DFT results

| Crystal | System | Method | Remark | Total energy relative to the wurtzite structure [meV per formula unit] |
|---|---|---|---|---|
| zinc blende ZnO with Li on 25% of the cation sites and Ga on 25% of the cation sites | stress-free, one quasi-random Zn24Li12Ga12O48 cell | r²SCAN+rVV10 | not checked against measurements | 15.6 |
| rock-salt AlN co-doped with 8.33 at.% Be and 8.33 at.% Hf (cation basis) | cell and ions relaxed to zero stress, single Al₄₀Be₄Hf₄N₄₈ SQS cell | HSE06 on r²SCAN+rVV10 geometries | the same calculation in r2SCAN+rVV10 missed its lab check | 256.0 |
| AlN in the layered hexagonal phase constrained to stay flat, with As replacing 4.17% of the anions | σ = 0, Al₄₈N₄₆As₂ supercell | LDA | not checked against measurements | 249.9 |
| zinc blende AlN with Sb on 4.17% of the cation sites | stress-free, one quasi-random Al46Sb2N48 cell | r²SCAN+rVV10 | not checked against measurements | 51.0 |